Computed values

## YMoN3 (C2/c), (110) surface
r2SCAN results
E_surf: 1.16 J m-2